{"formula": "VGaO3", "sg": "P-1, #2", "xc": "r2SCAN+U", "total magnetic moment per atom [Bohr magnetons per atom]": 0.00}
{"formula": "Al22CuFe11", "sg": "P4/mmm, #123", "xc": "r²SCAN", "density ρ [g/cc]": 4.93, "energy relative to competing phases [meV per atom]": 3, "cohesive energy [eV/atom]": 4.20, "total DOS at the Fermi energy [per eV per atom]": 0.05}
{"formula": "Li6Ca14P6SI14", "sg": "P-3", "xc": "r²SCAN", "bulk elastic modulus [GPa]": 30}
{"formula": "Co2Mn3Ge5", "sg": "P3m1, #156", "xc": "r²SCAN", "remark": "the magnetic order is undecided", "largest atom-resolved magnetic moment [μB]": 4.03, "μ_0M_s [T]": 0.78, "magnitude of the spin polarization at the Fermi level [%]": 34, "energy of the lowest non-ferromagnetic order relative to the ferromagnetic state [meV per magnetic atom]": -21}